Simulation summary

At the r²SCAN+rVV10 level, ordered Y2Se0.5S2.5 (Immm) shows a formation energy from the elements of -2.33 eV/atom.

At the DFT-r2SCAN level, HfRh2 (Pnma) shows a Hf 5d PDOS at EF (states/eV/Hf atom) of 0.15 and a Rh 4d PDOS at EF (states/eV/Rh atom) of 0.69.

At the DFT-r2SCAN level, Zr2Ti3Bi2 (C2/m) shows a first-neighbor distance r(Ti–Bi) of 2.84 Å and a first-neighbor distance r(Zr–Ti) of 3.02 Å.

At the DFT-r2SCAN level, CaSeF6 (R-3) shows a band gap pressure coefficient of -53.5 meV/GPa, a calculated band gap volume deformation potential of 0.47 eV, a calculated rate of change of the minimum vertical gap with the natural logarithm of volume of 0.70 eV and a bulk modulus (K) of 8.7 GPa.

At the DFT-r2SCAN level, CrRh6Al5 (Immm) shows a ρλ figure of merit along the worst transport axis of 41.6 ×10⁻¹⁶ Ω m².

At the r²SCAN shifted to the HSE06 gap level, CsAcZnO3 (P21/m) shows a refractive index n for 589 nm light polarised at 31° to the c axis of 1.78, a 589 nm refractive index along an indicatrix axis inclined at 45° to a of 1.87 and a refractive index at 589 nm for light polarized along b of 1.87.

According to DFT-HSE06, Bi4In9Ga3S24 (Pm) has a calculated energy band gap of 2.68 eV.

At the DFT-r2SCAN level, TaNb4B6 (Cmmm) shows an absorption cross section per unit volume of a small sphere in water from 400 to 700 nm of 14 μm²/μm³ and an absorption cross section per unit volume of a small sphere in water from 700 to 1350 nm of 5.3 μm²/μm³.

According to DFT-r2SCAN, Ca2Au2SbP (P3m1) has a formation energy from the elements of -0.91 eV/atom.

According to DFT-HSE06, Cs2CeO3 (Cmc21) has a calculated energy band gap of 4.00 eV.

At the DFT-r2SCAN level, CsNbS4 (C2/c) shows a r²SCAN bandgap excluding SOC of 1.17 eV.

According to r²SCAN+U+rVV10, KCdFe2Br8 (C2/m) has an average Bader volume of K of 23.3 Å3, an average Bader volume of Cd of 17.0 Å3, an average Bader volume of Fe of 13.4 Å3 and an average Bader volume of Br of 38.1 Å3.

According to DFT-r2SCAN, ThCo2Ge2 (I4/mmm) (remark: metallic, and in good metals electrons carry most of the heat) has a B/G of 1.90, a longitudinal speed of sound of 4.97 km/s, a transverse sound velocity of 2.76 km/s, a vm of 3.07 km/s, a θD of 358 K and a lower limit of lattice thermal conductivity of 0.89 W m-1 K-1.

At the DFT-r2SCAN level, CoCuSn4 (P4/mmm) shows a density of states at the Fermi energy including spin-orbit interaction of 0.31 per eV per atom.

At the r²SCAN+rVV10 level, C8H6N3NaO2 (C2/c) shows a bulk modulus of 18 GPa.

At the DFT-r2SCAN level, Sc3Ru3GaGe2 (P-62m) shows a formation energy from the elements of -0.79 eV/atom.

At the DFT-r2SCAN level, Ba4Ag3 (R-3m) shows a CIE L* of 60, a CIELAB a* of -1, a CIE 1976 b* coordinate of -15 and a CIELAB chroma C* of 15.

According to DFT-r2SCAN, Sc4Si2C (C2/m) has an elastic stiffness C44 of 94.9 GPa, an elastic stiffness C55 of 90.3 GPa, an elastic stiffness C66 of 84.2 GPa, an elastic stiffness C15 of 0.0 GPa, an elastic stiffness C25 of -3.8 GPa and an elastic stiffness C35 of 7.4 GPa.

According to r²SCAN+U, In3NpBr6 (P2_1/c) has a magnetic moment on the neptunium atom of 3.78 μ_B.

At the DFT-r2SCAN level, Ti9Ni2Ru18B8 (P4/mbm) shows a Ti 3d PDOS per atom integrated over occupied states of 2.7, a centroid of the occupied Ti 3d PDOS (EF = 0) of -2.24 eV, a Ni 3d PDOS per atom integrated over occupied states of 8.6, a centroid of the occupied Ni 3d PDOS (EF = 0) of -2.27 eV, a Ru 4d PDOS per atom integrated over occupied states of 7.3 and a centroid of the occupied Ru 4d PDOS (EF = 0) of -2.88 eV.

According to DFT-r2SCAN, AgGa(SeO4)2 (C2/m) has an E_above_hull of 0.0 meV/atom, an energy of cohesion of 3.69 eV/atom and a density of 4.82 g/cm^3.

At the DFT-r2SCAN level, Rb2PbTe3O12 (R-3m) shows a DOS effective mass md* of the conduction band of 0.35 m0, a CB effective density of states at room temperature of 5.2e+18 cm⁻³, a gap to the next-higher conduction band of 3.49 eV, a mh* of 5.3 m0, a hole DOS effective mass of 14 m0 and a NV (300 K) of 1.4e+21 cm⁻³.

At the r²SCAN+rVV10 level, K3Sc3HfSe8 (R-3m) shows a volume per atom of 26.9 Å^3/atom.

At the DFT-r2SCAN level, Pt2CdSi (Pmmn) shows a Pt 5d PDOS per atom integrated over occupied states of 9.1, a centroid of the occupied Pt 5d PDOS (EF = 0) of -4.08 eV, a Cd 4d PDOS per atom integrated over occupied states of 10, a centroid of the occupied Cd 4d PDOS (EF = 0) of -9.00 eV, a Si 3p PDOS per atom integrated over occupied states of 2.7 and a centroid of the occupied Si 3p PDOS (EF = 0) of -5.11 eV.

According to r²SCAN+U, Mg2TaMoO6 (P2_1/m) has an absolute value of the nuclear quadrupole coupling constant of molybdenum of 3.33 MHz and a max. NQR freq. (Mo) of 0.945 MHz.

According to DFT-r2SCAN, sodium hexafluorophosphate (Fm-3m) has a splitting of the top two valence bands of 0.00 eV.

At the r²SCAN+U level, Li3Co9O16 (P1) shows a formation energy from the elements of -1.36 eV/atom.

At the DFT-r2SCAN level, LuCuZrS4 (Imma) shows an average Bader volume of Lu of 13.4 Å3, an average Bader volume of Cu of 14.6 Å3, an average Bader volume of Zr of 12.6 Å3 and an average Bader volume of S of 26.8 Å3.

At the DFT-r2SCAN level, Ca2Ni12Cu5 (R-3m) shows a formation energy from the elements of -0.01 eV/atom.

According to DFT-r2SCAN, Ca2ZnGa2 (C2/m) has a real part of the relative permittivity at 633 nm of -4.6 and an imaginary part of the relative permittivity at 633 nm of 18.

At the DFT-r2SCAN level, NiZn2 (P4/mmm) shows an average Bader charge of Ni of -0.41 e and an average Bader charge of Zn of 0.21 e.

At the DFT-r2SCAN level, MgBeO2 (Pna21) shows an electron m* (∥ b) of 0.43 m0, an electron effective mass me* along the a direction of 0.44 m0 and a me*[001] of 0.46 m0.